Within PBEsol, the (11-20) surface of MgO2 (R-3m) (6.3 Å film) is found to have a surface energy γ of 1.47 J m-2. Experimentally, InAs (F-43m) has a surface energy of 0.43 J/m² (single crystal, (110) face, indentation). The (10-10) surface of wurtzite InAs (P63mc) (11.3 Å film) was studied in RPBE (remark: doubtful: it includes the strain energy of another functional's geometry), where its surface energy γ equals 0.34 J m-2.